Calculated properties

Formula  Space group  Method  Remark  Formation energy per atom [eV atom⁻¹]
IrLiIn2  Fm-3m  r²SCAN  -  -0.4
CaAl2B2O7  R32  PBEsol  -  -2.9
AlAgMg₂  #194  optB88-vdW  doubtful: it includes the strain energy of another functional's geometry  -0.1
Cd2SnHgS2Te2  Cm  HSE06  -  -0.4
MnGa2In6  P-62m  r²SCAN  -  0.1
Li6YLuSb4  C2/m  PBEsol  -  -0.8
Ta₂HfCN₂  #107  MACE-MPA-0 (machine-learned potential)  -  -1.2
Sc₄CSeS₂  #10  r²SCAN  -  -1.8
ScTlFr₂Cl₆  #225  HSE06  -  -2.0
LiZr₅  #123  MACE-MPA-0 (machine-learned potential)  -  0.1
WHf₂  #12  HSE06  -  0.2
InLi₂RbBr₅Cl  #1  r²SCAN  -  -1.7